Simulation summary

crystal	case	theory	remark	equilibrium trap charge state with EF at Ev of a-InGaZnO4 [e]	stable charge q with the Fermi energy at the amorphous InGaZnO4 conduction-band edge [e]
oxygen vacancy near the a-SiO2/a-InGaZnO4 interface (model 2)	5.7 Å deep in a-SiO2, measured from interface 1	HISS	one site in one model; shallow levels aren't counted	2	0.00